crystal  symmetry  theory  remark  result  expt.
orthorhombic tetraindium triselenide  Pnnm, No. 58  N12  -  calculated band-gap energy 0.3 eV  band gap 0.64 eV (orthorhombic, direct)
tetragonal Ba2Au3Pb4As (barium gold lead arsenide)  P-4m2, No. 115  r2SCAN+SOC  doubtful  electronic DOS in a window of about ±0.2 eV centered on the Fermi energy 0.445 states/eV per atom  -